orthorhombic selenious anhydride (SeO₂) [Pmc2₁] / r2SCAN / G 14 GPa / Young's modulus 35 GPa
CsCl-type ruthenium monosilicide / PBEsol / G 119 GPa / Young's modulus 312 GPa
MgNb2O5 [Cmcm] / r2SCAN / G 65 GPa / Young's modulus 172 GPa
SnGe2Si2 [C2] / r2SCAN+rVV10 / G 52 GPa / Young's modulus 127 GPa
tetragonal TiSi₂O₆ [P4₃2₁2] / r2SCAN / G 24 GPa / Young's modulus 33 GPa
infinite-layer barium cuprate / r2SCAN+U / G 63 GPa / Young's modulus 159 GPa
Ba7Bi3O2 [I4/mmm] / r2SCAN+rVV10 / G 19 GPa / Young's modulus 49 GPa
monoclinic HfAlO₃F [Pc] / r2SCAN / G 77 GPa / Young's modulus 199 GPa
triclinic MnMgO₄ [P1̄] / r2SCAN / G 39 GPa / Young's modulus 96 GPa
InGa2AlO6 [C2/c] / r2SCAN / G 79 GPa / Young's modulus 207 GPa
Ti7Al3B20 [P6/mmm] / r2SCAN / G 193 GPa / Young's modulus 456 GPa
Sr2CaSbBO3 [P63/mmc] / r2SCAN / G 33 GPa / Young's modulus 83 GPa